{"formula": "magnesium-doped GaAlAs2 (P-4m2) containing 6.8×10²⁰ cm⁻³ of substitutional Mg_Ga (6.25% of that sublattice)", "case": "chemically ordered alloy, periodic neutral impurities, r2SCAN lattice of the undoped host, spin-orbit coupling neglected", "xc": "HSE06 on r2SCAN geometries", "remark": "not checked against measurements", "height of the valence-band maximum (VBM) above the Fermi energy [eV]": 0.190, "energy difference between the conduction band edge and the Fermi level (Ec − EF) [eV]": 2.010}
{"formula": "BaTiO3 perovskite (1 Al replacing Ti, 1 H interstitial, 8-f.u. cell)", "case": "minimum-energy configuration among those sampled, fully optimized, P1 symmetry, a ≤ b ≤ c in pseudocubic notation", "xc": "r2SCAN+rVV10", "remark": "not checked against measurements", "lattice parameter along the a axis [angstrom]": 3.950, "b lattice parameter [angstrom]": 4.023, "lattice parameter c [angstrom]": 4.028, "Vf.u. [Å³]": 64.01, "average inter-octahedral bond angle at the shared anions [°]": 173.4, "largest departure of a unit-cell angle from 90° [°]": 0.2}
{"formula": "amorphous oxide of In and Ga in the atomic ratio 3:1", "case": "In atom (bonded to 5 O at 2.07 to 2.25 Å), pristine, quenched model 7", "xc": "r²SCAN", "remark": "such values missed their lab check, which had only other elements; a learned potential made the glass; the sign means little, as η is near 1", "¹¹⁵In quadrupolar coupling constant C_Q [MHz]": 195, "ηQ": 0.98}
{"formula": "As vacancy near the As-terminated GaAs(001)/Al2O3 interface", "case": "site 0.7 Å inside GaAs from interface 1, where the upper (001) face of GaAs, terminated by As, meets Al2O3, with 2 Al and 2 Ga nearest neighbours", "xc": "HSE", "remark": "one site in one model; includes a wider rearrangement of the stack; the defect moves or rebonds away from this site; this method missed its lab check", "disproportionation energy U_eff for 2 D^q → D^(q+1) + D^(q−1), q = 0 [eV]": 0.39}
{"formula": "Pd2Si", "sg": "P-62m", "case": "C trapped at a vacancy of Si, the lowest of the inequivalent Si sites", "xc": "RPBE on rescaled r2SCAN geometries", "remark": "not checked against measurements", "log10 of the vacancy concentration per host atom required to trap 50% of the C at 100 °C": -6.6, "log10 of the vacancy concentration per host atom required to trap 50% of the C at 400 °C": -4.3, "log10 of the vacancy concentration per host atom required to trap 50% of the C at 800 °C": -3.2}
{"formula": "the reaction AlF3* → AlF2* + F* on Al-terminated Ni2Al3(10-11)", "xc": "optB88-vdW//rev-vdW-DF2", "remark": "this method puts whole depositions too far uphill", "ΔE_rxn (species adsorbed separately) [eV]": 0.41}
{"formula": "reaction Ru(EtCp)2* → Ru(cyclo[C(CH2CH3)CCHCHCH])(EtCp)* + H* on Ru(10-15) precovered with 1.2 (EtCp) per nm²", "case": "slab area 1.69 × 10⁻¹⁴ cm² per cell", "xc": "harmonic transition-state theory on RPBE//rev-vdW-DF2", "remark": "an adsorbate's ring lies on the surface, and has nearly left its metal; an adsorbed state may be short-lived; may be too fast, as any rise to the separated fragments isn't counted; the reactant is unbound in this method, so this means little", "log10 of the rate constant of the forward reaction in s⁻¹ at 200 °C": 5.1, "log10 of the rate constant of the forward reaction in s⁻¹ at 300 °C": 6.4, "log10 of the rate constant of the forward reaction in s⁻¹ at 400 °C": 7.4}
{"formula": "amorphous GeS2", "case": "one NH3 molecule", "xc": "transition-state theory on rev-vdW-DF2 on r2SCAN+rVV10 geometries", "remark": "not checked against measurements; a learned potential made the glass; may hold only below about 10^-7 Pa; uncertain by an order of magnitude or more; a real film may be far more permeable; in some cells one of the path's saddles is unconfirmed, so the barrier may be too low, or a lower path may be missing, or the barrier is only a lower bound for its path, or the top is approximate, as no saddle converged", "log10 permeability in mol/(m s Pa) at 25 °C (dilute-gas limit, median of 5 cells)": -15.6}
{"formula": "rhombohedral BaTiO3", "case": "Ir substituting for Ba", "xc": "HSE", "minimum Ir–O interatomic distance in charge state -1 [angstrom]": 2.04, "Ir displacement from the ideal lattice site, charge state -1 [angstrom]": 1.66}
{"formula": "Ge(100)-(2×1) with H-saturated dimers (1 H on each dimer Ge)", "case": "recoil ejection of GeH from the surface, outward momentum normal to the surface imparted to the entire GeH moiety, attached via 3 Ge–Ge bonds with its Ge lying 1.45 Å beneath the topmost atom, 1.28 nm² simulation cell, 0 K", "xc": "PBEsol on r2SCAN geometries", "remark": "the same calculation in r2SCAN missed its lab check on differences between elements' cohesive energies", "single-point removal energy of neutral GeH with no geometry optimization [eV]": 5.84}
{"formula": "a shorted capacitor of polar (Pca21) Hf0.5Zr0.5O2 (001) between O-ended IrO2(100) electrodes", "case": "8 cation planes thick, ordered alloy, rutile IrO2 strained to fit the film, abrupt single-domain model, polarization counted from cubic fluorite, with 1/2 N added for each outermost cation at its top interface", "xc": "LDA on r2SCAN+rVV10 geometries", "remark": "not checked against measurements; an electrode reconstructed", "shift in the average of the top and bottom electron barriers on switching the polarization from down to up [eV]": 0.80, "energy difference between polarization states (up minus down) [J m-2]": -0.25}
{"formula": "hydroxylated (1-102) face of α-Al2O3 with 4.1 singly coordinated and 4.1 multiply coordinated OH groups per nm²", "case": "band of the bend of OH bonded to three Al (the 4th highest in wavenumber of 4 such; 2 modes per cell) at the reacting site after the step O-H* + SiMe3(NMe2) → O-SiMe3* + HNMe2, computational cell 1.2 nm² in area", "xc": "rev-vdW-DF2", "remark": "not checked against measurements; the product may have lower forms", "IR band intensity per simulation cell (electric field along the surface normal) [km/mol]": 37}
{"formula": "reaction Al(CH3)2Cl* → Al(CH3)2* + Cl* on Al-terminated γ-TiAl(110) precovered with 6.6 I per nm²", "case": "slab area 1.37 × 10⁻¹⁴ cm² per cell", "xc": "harmonic transition-state theory on RPBE//rev-vdW-DF2", "remark": "the surface itself rearranges; the layer rearranges into a higher form than its reference, and a lower one may exist; an adsorbed state may be short-lived; may include a further rebuilding of the surface; may be too fast, as any rise to the separated fragments isn't counted; the reactant is unbound in this method, so this means little", "log10 of the rate constant of the forward reaction in s⁻¹ at 200 °C": 5.0, "log10 of the rate constant of the forward reaction in s⁻¹ at 300 °C": 6.2, "log10 of the rate constant of the forward reaction in s⁻¹ at 400 °C": 7.1}
{"formula": "ZrSiO4", "sg": "I41/amd", "case": "vanadium (V, which isn't a vacancy) on Si's site", "xc": "HSE", "minimum V–O interatomic distance in charge state +1 [angstrom]": 1.68, "V displacement from the ideal lattice site, charge state +1 [angstrom]": 0.00, "minimum V–O interatomic distance in charge state 0 [angstrom]": 1.74, "V displacement from the ideal lattice site, charge state 0 [angstrom]": 0.00, "minimum V–O interatomic distance in charge state -1 [angstrom]": 1.82, "V displacement from the ideal lattice site, charge state -1 [angstrom]": 0.00}
{"formula": "gas-phase ligand exchange Ru(acac)2(CO)2 + AlCl3 → Ru(acac)Cl(CO)2 + Al(acac)Cl2", "case": "acac: acetylacetonate", "xc": "PBE0-D3(BJ)//ωB97X-D3(BJ)", "remark": "not checked against measurements", "heat of reaction ΔH at 298 K [kJ/mol]": -79.6}
{"formula": "amorphous oxide of In and Zn in the atomic ratio 2:1", "case": "In atom (bonded to 4 O; to 5 O without the defect; 3.18 Å from the defect) at interstitial H (charge -1; as a hydroxyl; nearest metals Zn at 2.4 Å, In at 2.5 Å, Zn at 2.6 Å, In at 2.8 Å and In at 3.1 Å)", "xc": "r²SCAN", "remark": "such values missed their lab check, which had only other elements; a learned potential made the glass; metals trap two of the electrons, and in HSE06 such forms are almost never as stable as charge +1; includes a lasting rearrangement of the glass", "¹¹⁵In quadrupolar coupling constant C_Q [MHz]": -192, "ηQ": 0.46}